| formula | symmetry | theory | result |
|---|---|---|---|
| bismuth niobium carbide (BiNbC$_2$) | R3m, #160 | PBE+D3(BJ) | theoretical E$_g$ 0.33 eV |
| calcium lanthanum aluminum oxide (CaLaAl$_2$O$_6$) | Fm-3m, #225 | MACE-MPA-0 (machine-learned potential) | Hill-averaged shear modulus G$_H$ 74.06 GPa; Hill Young's modulus E$_H$ 195.2 GPa; single-crystal elastic constant C11 272.3 GPa; single-crystal elastic constant C12 131.7 GPa; single-crystal elastic constant C44 76.66 GPa; Poisson's ratio from the Hill-averaged bulk and shear moduli 0.318 |